Simulation summary

Compound & Symmetry & System & Functional & Result \\
\hline
BiInTi$_{6}$ & Pm$\bar{3}$ & neutral antisite Ti on the In sublattice, 32-atom simulation cell, with respect to the elemental phases & r²SCAN+SOC & defect formation energy 0.36 eV \\
NiPt$_{3}$Si$_{4}$ & Pm & - & r2SCAN & density of states within about 0.4 eV of the Fermi level 0.257 states/eV per atom; shear modulus (Hill average) 83.45 GPa; Young's modulus (Hill average) 218.1 GPa; energy of mixing from NiSi and PtSi in the Pnma structure -0.634 meV/atom; Poisson's ratio (Hill average) 0.307; longitudinal speed of sound in a polycrystal 5.224 km/s \\
BrI$_{2}$Li$_{3}$(010) slab & Imm2 & film thickness 13.1 Å & HSE06 & mean distance to the nearest neighbour 2.590 Å; distance between the film's outermost nuclei 11.21 Å; shortest distance between two atoms 2.490 Å \\
U4Pd3PtAu16 & P-43m & - & BEEF-vdW & density of states within about 0.4 eV of the Fermi level 1.008 states/eV per atom; spin polarisation near the Fermi level 52.70 %; largest spin moment on one atom 2.482 μB \\
AlB$_{8}$Mg$_{3}$ & P6/mmm & - & LDA & density of states within about 0.4 eV of the Fermi level 0.189 states/eV per atom \\
Hf$_{4}$InMgN$_{2}$ & P$\bar{6}$m2 & neutral antisite Hf on the In sublattice, 32-atom simulation cell, with respect to the elemental phases & PBEsol & defect formation energy 0.94 eV \\
GeHgK$_{2}$Se$_{4}$(100) slab & I$\bar{4}$2m & film thickness 7.9 Å & HSE06 & mean distance to the nearest neighbour 2.625 Å; distance between the film's outermost nuclei 6.924 Å; shortest distance between two atoms 2.357 Å \\
Ni$_{3}$RuSi$_{5}$V$_{3}$ & R3m & substitutional Cr on the vanadium site (site 2 of 3), 1-in-9 replacement & r2SCAN & substitution energy 0.73 eV \\